Calculated properties

| formula | symmetry | system | theory | density of states N(E) averaged over approximately E_F ± 0.2 eV [states/eV per atom] |
|---|---|---|---|---|
| tetragonal NiCu2Al3 | #123 | (101)-oriented surface, slab thickness = 11.2 Å | r2SCAN+rVV10 | 0.330 |
| orthorhombic ScWO4 | #65 | (010)-oriented surface, slab thickness = 10.4 Å | DFT (r2SCAN) | 0.484 |
| orthorhombic YAlC | #63 | - | hybrid DFT (HSE06) | 0.097 |
| hexagonal ScZrSnC | #186 | (11-20)-oriented surface, slab thickness = 8.3 Å | EV93 | 0.575 |